{"compound": "Au2 S4 Sn1 Sr1", "space_group": "I222, orthorhombic", "method": "HSE06 with spin–orbit coupling", "undoped carriers of each sign (900 K) [per cm³]": 3.5e+15}
{"compound": "β-Sr₂GeN₂", "method": "HSE06 with spin–orbit coupling", "undoped carriers of each sign (300 K) [per cm³]": 2e+19, "undoped carriers of each sign (600 K) [per cm³]": 4.8e+19, "undoped carriers of each sign (900 K) [per cm³]": 8e+19}
{"compound": "Bi3 La1 Mg3", "space_group": "R-3, rhombohedral", "method": "HSE06 with spin–orbit coupling", "undoped carriers of each sign (300 K) [per cm³]": 3.1e+15, "undoped carriers of each sign (600 K) [per cm³]": 8.9e+17, "undoped carriers of each sign (900 K) [per cm³]": 7.4e+18}
{"compound": "ordered AuBSe₀.₅S₁.₅", "space_group": "C2, monoclinic", "method": "r2SCAN with spin–orbit coupling", "undoped carriers of each sign (900 K) [per cm³]": 3.2e+15}
{"compound": "Ba3SrGe2", "space_group": "Ibam", "method": "r2SCAN with spin–orbit coupling", "remark": "The undoped crystal's own electrons and holes change the coefficient by 10 μV/K or more up to 10¹⁹ per cm³ at 300 K, up to 10¹⁹ at 600 K and up to 10²⁰ at 900 K, and the second set's often at heavier doping and lower temperature too. Those values, of which some even have their sign reversed, hang on the gap, and on giving electrons and holes the same relaxation time. r2SCAN usually makes a gap too narrow. HSE06 gives these bands a gap of 0.24 eV", "undoped carriers of each sign (300 K) [per cm³]": 6.8e+17, "undoped carriers of each sign (600 K) [per cm³]": 6.4e+18, "undoped carriers of each sign (900 K) [per cm³]": 2.2e+19}
{"compound": "Ag2 Cr1 O4", "space_group": "Fd-3m, cubic", "method": "r2SCAN with spin–orbit coupling", "remark": "The undoped crystal's own electrons and holes change the coefficient by 10 μV/K or more up to 10¹⁸ per cm³ at 900 K, and the second set's often at heavier doping and lower temperature too. Those values hang on the gap, and on giving electrons and holes the same relaxation time. r2SCAN usually makes a gap too narrow. HSE06 gives these bands a gap of 2.42 eV", "undoped carriers of each sign (900 K) [per cm³]": 1.4e+17}
{"compound": "Mg2 Sb2 Yb1", "space_group": "P-3m1, trigonal", "method": "HSE06 with spin–orbit coupling", "undoped carriers of each sign (600 K) [per cm³]": 5.5e+16, "undoped carriers of each sign (900 K) [per cm³]": 1.5e+18}
{"compound": "defect chalcopyrite ZnIn₂Se₄", "method": "r2SCAN with spin–orbit coupling", "undoped carriers of each sign (900 K) [per cm³]": 5e+15}
{"compound": "scheelite-type AgTcO4", "space_group": "I41/a", "method": "r2SCAN with spin–orbit coupling", "undoped carriers of each sign (900 K) [per cm³]": 3.1e+16}
{"compound": "As4 Ca1 In2 Sr2", "space_group": "C2/m, monoclinic", "method": "HSE06 with spin–orbit coupling", "undoped carriers of each sign (600 K) [per cm³]": 4.1e+16, "undoped carriers of each sign (900 K) [per cm³]": 8.7e+17}
{"compound": "Ag2 Ge1 Pb1 S4", "space_group": "Ama2, orthorhombic", "method": "HSE06 with spin–orbit coupling", "undoped carriers of each sign (900 K) [per cm³]": 2.2e+15}
{"compound": "HgZnSe2", "space_group": "Pmn21", "method": "HSE06 with spin–orbit coupling", "undoped carriers of each sign (600 K) [per cm³]": 3.5e+15, "undoped carriers of each sign (900 K) [per cm³]": 1e+17}
{"compound": "K2AgVS4", "space_group": "Fddd", "method": "r2SCAN with spin–orbit coupling", "undoped carriers of each sign (900 K) [per cm³]": 6.3e+16}
{"compound": "K4SrU3O12", "space_group": "Im-3m", "method": "r2SCAN with spin–orbit coupling", "undoped carriers of each sign (900 K) [per cm³]": 2.1e+16}
{"compound": "Hf2 Ni1 S4", "space_group": "Cm, monoclinic", "method": "r2SCAN with spin–orbit coupling", "remark": "The undoped crystal's own electrons and holes change the coefficient by 10 μV/K or more up to 10¹⁸ per cm³ at 300 K, up to 10¹⁹ at 600 K and up to 10²⁰ at 900 K, and the second set's often at heavier doping and lower temperature too. Those values, of which some even have their sign reversed, hang on the gap, and on giving electrons and holes the same relaxation time. r2SCAN usually makes a gap too narrow. HSE06 gives these bands a gap of 0.88 eV", "undoped carriers of each sign (300 K) [per cm³]": 1.5e+17, "undoped carriers of each sign (600 K) [per cm³]": 6.9e+18, "undoped carriers of each sign (900 K) [per cm³]": 3.6e+19}
{"compound": "Al1 La1 Te2", "space_group": "Pm, monoclinic", "method": "r2SCAN with spin–orbit coupling", "remark": "The undoped crystal's own electrons and holes change the coefficient by 10 μV/K or more up to 10¹⁸ per cm³ at 600 K and up to 10¹⁹ at 900 K, and the second set's often at heavier doping and lower temperature too. Those values hang on the gap, and on giving electrons and holes the same relaxation time. r2SCAN usually makes a gap too narrow. HSE06 gives these bands a gap of 0.56 eV", "undoped carriers of each sign (300 K) [per cm³]": 8.3e+14, "undoped carriers of each sign (600 K) [per cm³]": 2.8e+17, "undoped carriers of each sign (900 K) [per cm³]": 3e+18}
{"compound": "Ca4 N2 S1", "space_group": "Cmcm, orthorhombic", "method": "r2SCAN with spin–orbit coupling", "undoped carriers of each sign (900 K) [per cm³]": 3e+16}
{"compound": "ordered GeSe₀.₂S₀.₈", "space_group": "C2/m, monoclinic", "method": "r2SCAN with spin–orbit coupling", "remark": "The undoped crystal's own electrons and holes change the coefficient by 10 μV/K or more up to 10¹⁸ per cm³ at 300 K, up to 10¹⁹ at 600 K and up to 10¹⁹ at 900 K, and the second set's often at heavier doping and lower temperature too. Those values hang on the gap, and on giving electrons and holes the same relaxation time. r2SCAN usually makes a gap too narrow. HSE06 gives these bands a gap of 0.14 eV", "undoped carriers of each sign (300 K) [per cm³]": 1.5e+18, "undoped carriers of each sign (600 K) [per cm³]": 6.9e+18, "undoped carriers of each sign (900 K) [per cm³]": 1.8e+19}
{"compound": "AgCd2GaTe4", "space_group": "I-42m", "method": "HSE06 with spin–orbit coupling", "undoped carriers of each sign (600 K) [per cm³]": 1.1e+14, "undoped carriers of each sign (900 K) [per cm³]": 1e+16}
{"compound": "YSc5N6", "space_group": "C2/m", "method": "HSE06 with spin–orbit coupling", "undoped carriers of each sign (600 K) [per cm³]": 5.5e+15, "undoped carriers of each sign (900 K) [per cm³]": 2.3e+17}
{"compound": "In1 Nb2 Rh2 Sb1", "space_group": "I-42d, tetragonal", "method": "HSE06 with spin–orbit coupling", "undoped carriers of each sign (600 K) [per cm³]": 1.3e+16, "undoped carriers of each sign (900 K) [per cm³]": 4.6e+17}
{"compound": "ordered Cd₀.₁₂₅Zn₀.₈₇₅Se", "space_group": "F-43m, cubic", "method": "r2SCAN with spin–orbit coupling", "undoped carriers of each sign (900 K) [per cm³]": 1.5e+15}
{"compound": "Ag2ZrTe3", "space_group": "C2/m", "method": "r2SCAN with spin–orbit coupling", "remark": "The undoped crystal's own electrons and holes change the coefficient by 10 μV/K or more up to 10¹⁹ per cm³ at 600 K and up to 10²⁰ at 900 K, and the second set's often at heavier doping and lower temperature too. Those values hang on the gap, and on giving electrons and holes the same relaxation time. r2SCAN usually makes a gap too narrow. HSE06 gives these bands a gap of 0.77 eV", "undoped carriers of each sign (300 K) [per cm³]": 3.9e+15, "undoped carriers of each sign (600 K) [per cm³]": 1.3e+18, "undoped carriers of each sign (900 K) [per cm³]": 1.1e+19}
{"compound": "Ag1 La1 Sn1 Te3", "space_group": "P2₁/m, monoclinic", "method": "HSE06 with spin–orbit coupling", "undoped carriers of each sign (600 K) [per cm³]": 1.1e+15, "undoped carriers of each sign (900 K) [per cm³]": 8.4e+16}
{"compound": "Al2 Ba3 P4", "space_group": "Pnma, orthorhombic", "method": "r2SCAN with spin–orbit coupling", "undoped carriers of each sign (900 K) [per cm³]": 1.5e+16}
{"compound": "sulvanite Cu3NbTe4", "space_group": "P-43m", "method": "r2SCAN with spin–orbit coupling", "remark": "The undoped crystal's own electrons and holes change the coefficient by 10 μV/K or more up to 10¹⁸ per cm³ at 900 K, and the second set's often at heavier doping and lower temperature too. Those values hang on the gap, and on giving electrons and holes the same relaxation time. r2SCAN usually makes a gap too narrow. HSE06 gives these bands a gap of 1.41 eV", "undoped carriers of each sign (600 K) [per cm³]": 7.4e+15, "undoped carriers of each sign (900 K) [per cm³]": 4.2e+17}
{"compound": "NaAlSi", "space_group": "P4/nmm", "method": "r2SCAN with spin–orbit coupling", "remark": "The undoped crystal's own electrons and holes change the coefficient by 10 μV/K or more up to 10²¹ per cm³ at 300 K, up to 10²¹ at 600 K and up to 10²¹ at 900 K, and the second set's often at heavier doping and lower temperature too. Those values hang on the overlap, and on giving electrons and holes the same relaxation time. r2SCAN can close a real gap. HSE06 gives these bands no gap", "undoped carriers of each sign (300 K) [per cm³]": 2.2e+20, "undoped carriers of each sign (600 K) [per cm³]": 2.7e+20, "undoped carriers of each sign (900 K) [per cm³]": 3.3e+20}
{"compound": "S1 Se1", "space_group": "C2, monoclinic", "method": "r2SCAN with spin–orbit coupling", "undoped carriers of each sign (900 K) [per cm³]": 1.8e+16}
{"compound": "La2 N6 Sr1 Ta2", "space_group": "I4/mmm, tetragonal", "method": "HSE06 with spin–orbit coupling", "undoped carriers of each sign (600 K) [per cm³]": 3.8e+16, "undoped carriers of each sign (900 K) [per cm³]": 9.9e+17}
{"compound": "Ag2 S3 Sn1 Te1 Zn1", "space_group": "Cm, monoclinic", "method": "HSE06 with spin–orbit coupling", "undoped carriers of each sign (600 K) [per cm³]": 6.8e+15, "undoped carriers of each sign (900 K) [per cm³]": 2.4e+17}
{"compound": "SrRh2B2", "space_group": "Fddd", "method": "r2SCAN with spin–orbit coupling", "remark": "The undoped crystal's own electrons and holes change the coefficient by 10 μV/K or more up to 10²¹ per cm³ at 300 K, up to 10²¹ at 600 K and up to 10²¹ at 900 K, and the second set's often at heavier doping and lower temperature too. Those values hang on the overlap, and on giving electrons and holes the same relaxation time. r2SCAN can close a real gap. HSE06 gives these bands no gap", "undoped carriers of each sign (300 K) [per cm³]": 7.6e+20, "undoped carriers of each sign (600 K) [per cm³]": 8.5e+20, "undoped carriers of each sign (900 K) [per cm³]": 1e+21}
{"compound": "K4 P2 Zn1", "space_group": "R-3m, rhombohedral", "method": "r2SCAN with spin–orbit coupling", "remark": "The undoped crystal's own electrons and holes change the coefficient by 10 μV/K or more up to 10¹⁸ per cm³ at 900 K, and the second set's often at heavier doping and lower temperature too. Those values hang on the gap, and on giving electrons and holes the same relaxation time. r2SCAN usually makes a gap too narrow. HSE06 gives these bands a gap of 1.69 eV", "undoped carriers of each sign (900 K) [per cm³]": 3.8e+16}